DFT results

Ni<sub>2</sub>TeSe in P-6m2, No. 187 (fixed Cu<sub>2</sub>TeSe cell) was studied in PBEsol, where its mean density of states in a window of roughly ±0.2 eV centred on E<sub>F</sub> equals 0.738 states/eV per atom and its average Fermi velocity equals 3.844 10⁵ m/s. Within LDA, ZnSnN<sub>2</sub> in P-6m2, No. 187 is found to have a mean density of states in a window of roughly ±0.2 eV centred on E<sub>F</sub> of 0.288 states/eV per atom. Within PBE, a freestanding sheet of AgGaSeTe is found to have a mean density of states in a window of roughly ±0.2 eV centred on E<sub>F</sub> of 0.694 states/eV per atom. Cd<sub>2</sub>HfSnO<sub>6</sub> in P4/mmm, No. 123 was studied in PBE (remark: doubtful), where its mean density of states in a window of roughly ±0.2 eV centred on E<sub>F</sub> equals 0.059 states/eV per atom. Within PBEsol, La<sub>2</sub>CuAl in P4/mmm, No. 123 (under uniaxial strain of -1.5% in the [001] direction) is found to have a mean density of states in a window of roughly ±0.2 eV centred on E<sub>F</sub> of 0.882 states/eV per atom and an average Fermi velocity of 3.155 10⁵ m/s. Au<sub>7</sub>Zn in P2/m, No. 10 (under uniaxial strain of +1.5% in the [010] direction) was studied in PBE, where its mean density of states in a window of roughly ±0.2 eV centred on E<sub>F</sub> equals 0.297 states/eV per atom. Within r²SCAN+rVV10, PtPdSTe in R3m is found to have a mean density of states in a window of roughly ±0.2 eV centred on E<sub>F</sub> of 0.537 states/eV per atom and an average Fermi velocity of 5.756 10⁵ m/s. PdNiGeSi in Pm, No. 6 (+4.5% equibiaxial strain in (001), other strain components zero) was studied in PBEsol, where its mean density of states in a window of roughly ±0.2 eV centred on E<sub>F</sub> equals 0.276 states/eV per atom, its total energy per atom referenced to zero strain equals 55.13 meV/atom and its direction-averaged in-plane stress σ<sub>ip</sub> (positive for tension) equals 12.85 GPa. Within PBE, NbMn<sub>2</sub>Al in Fm-3m, No. 225 (fixed VMn<sub>2</sub>Al cell) is found to have a mean density of states in a window of roughly ±0.2 eV centred on E<sub>F</sub> of 0.726 states/eV per atom, an average Fermi velocity of 2.530 10⁵ m/s, a spin polarization ratio near the Fermi energy of -86.84 % and a highest spin moment of any atom of 1.097 μB. Fe<sub>2</sub>Co<sub>5</sub>Pt<sub>3</sub> in P3m1, No. 156 was studied in r2SCAN, where its mean density of states in a window of roughly ±0.2 eV centred on E<sub>F</sub> equals 0.814 states/eV per atom, its spin polarization ratio near the Fermi energy equals -56.40 % and its highest spin moment of any atom equals 2.930 μB. Cd<sub>7</sub>Sn in P4/mmm, No. 123 was studied in PW91, where its mean density of states in a window of roughly ±0.2 eV centred on E<sub>F</sub> equals 0.379 states/eV per atom. InAlAs<sub>2</sub> in P-6m2, No. 187 was studied in PBE+D3(BJ), where its mean density of states in a window of roughly ±0.2 eV centred on E<sub>F</sub> equals 0.473 states/eV per atom and its average Fermi velocity equals 4.575 10⁵ m/s. fcc Fe was studied in PBE (remark: not the ground state), where its mean density of states in a window of roughly ±0.2 eV centred on E<sub>F</sub> equals 1.470 states/eV per atom, its average Fermi velocity equals 3.748 10⁵ m/s, its spin polarization ratio near the Fermi energy equals 14.36 %, its shear modulus (VRH average) equals 142.3 GPa, its polycrystalline Young's modulus (Hill) equals 349.7 GPa and its C<sub>11</sub> equals 340.0 GPa. In the lab, it shows a Young's modulus of 120 GPa (austenite (fcc), 1185 K, dynamic technique) and a C11 of 154 GPa (fcc, 1428 K). In the lab, Fe (Im-3m) shows a shear modulus of 82 GPa (polycrystal, electrolytic). Pd<sub>2</sub>GeBi in Cm, No. 8 (under uniaxial strain of +0.5% in the [100] direction) was studied in PBE, where its mean density of states in a window of roughly ±0.2 eV centred on E<sub>F</sub> equals 0.354 states/eV per atom, its total energy per atom referenced to zero strain equals 0.072 meV/atom and its uniaxial stress (tension positive) equals 0.286 GPa. Within AM05, HfZr<sub>3</sub>C<sub>3</sub>N in R3m, No. 160 is found to have a mean density of states in a window of roughly ±0.2 eV centred on E<sub>F</sub> of 0.168 states/eV per atom. Ti<sub>3</sub>Co<sub>3</sub>SnSi<sub>2</sub> in P-62m, No. 189 was studied in PBEsol, where its mean density of states in a window of roughly ±0.2 eV centred on E<sub>F</sub> equals 0.754 states/eV per atom.